Simulation summary

compound & symmetry & system & method & true tensile stress at 30% strain [GPa] \\
\hline
hexagonal gallium(III) nitride (GaN) & P6$_{3}$mc, no. 186 & WZ, [2$\bar{1}$$\bar{1}$0] tension, other σ$_{ij}$ = 0 & RPBE & 32.3 \\